{"compound": "O vacancy near the amorphous Al2O3/amorphous SiO2 interface", "system": "0.9 Å into the amorphous SiO2 from interface 1, total charge 0, reaction: Si-Si + a free H atom → Si• + H-Si, or a bridge of H", "method": "RPBE", "remark": "one path at one site in one model; the start is hardly a minimum; the reactants have a lower arrangement; not checked against measurements", "energy of the initial state relative to the neutral site alone and a free H atom [eV]": 0.15}